the gas-phase abstraction Ru(dmpd)2 + H → Ru(CH3C(CH2)CHC(CH2)CH2)(dmpd) + H2, dmpd: 2,4-dimethylpentadienyl
functional: PBE0-D3(BJ)//ωB97X-D3(BJ)
remark: the same calculation in ωB97M-V missed its lab check on transition metals' reaction enthalpies
H(products) − H(reactants) at 298 K: -23.4 kJ/mol

gas-phase reaction MgI2 + H2O → MgI(OH) + HI
functional: r2SCAN-D4//PBE0-D3(BJ)
remark: not checked against measurements
molar enthalpy of reaction, Δ_rH_m, at 298 K: 78.1 kJ/mol

gas-phase reaction Hf(NEtMe)4 + NH3 → Hf(NH2)(NEtMe)3 + HNEtMe
functional: PBE0-D3(BJ)
remark: not checked against measurements
molar enthalpy of reaction, Δ_rH_m, at 298 K: 4.9 kJ/mol
ΔrS(298 K, 1 bar): 48 J/(mol K)

the gas-phase reaction Al(NEtMe)3 + H2S → Al(NEtMe)2(SH) + HNEtMe
functional: r2SCAN-D4//PBE0-D3(BJ)
remark: not checked against measurements
molar enthalpy of reaction, Δ_rH_m, at 298 K: -34.0 kJ/mol

gas-phase oxidative addition CoCp(CO) + SiH4 → CoH(SiH3)Cp(CO)
functional: PW6B95-D3(BJ)//ωB97X-D3(BJ)
remark: the same calculation in ωB97M-V missed its lab check on transition metals' reaction enthalpies
H(products) − H(reactants) at 298 K: -54.3 kJ/mol

gas-phase reaction MoO2F2 → MoO2F + F
functional: ωB97M-V//PBE0-D3(BJ) in PySCF
298 K enthalpy of reaction: 542.6 kJ/mol

gas-phase ligand exchange between TaCl5 and AlH3 to form TaHCl4 and AlH2Cl
functional: PBE0-D3(BJ)//ωB97X-D3(BJ)
remark: not checked against measurements
H(products) − H(reactants) at 298 K: -41.7 kJ/mol

gas-phase reaction Al(N(CH3)2)Br2 → AlBr2 + N(CH3)2
functional: r2SCAN+rVV10//PBE0-D3(BJ)
remark: not checked against measurements
298 K enthalpy of reaction: 353.8 kJ/mol

the gas-phase ligand exchange SiHCl3 + Zn(C2H5)2 → SiCl3CH2CH3 + ZnH(C2H5)
functional: CCSD(T)//ωB97X-D3(BJ)
remark: not checked against measurements
H(products) − H(reactants) at 298 K: -37.1 kJ/mol

gas-phase reaction SiMe2(NMe2)2 + HF → SiMeF(NMe2)2 + CH4
functional: CCSD(T)//PBE0-D3(BJ)
molar enthalpy of reaction, Δ_rH_m, at 298 K: -165.9 kJ/mol

gas-phase reaction TaI4 → TaI3 + I
functional: CCSD(T)//PBE0-D3(BJ)
remark: not checked against measurements
298 K enthalpy of reaction: 302.4 kJ/mol

the gas-phase oxidative addition Ru(C2H5)Cp(CO) + SiH4 → RuH(C2H5)(SiH3)Cp(CO)
functional: r2SCAN-D4//ωB97X-D3(BJ)
remark: the same calculation in ωB97M-V missed its lab check on transition metals' reaction enthalpies; the bond is only partly broken in the product
H(products) − H(reactants) at 298 K: -97.3 kJ/mol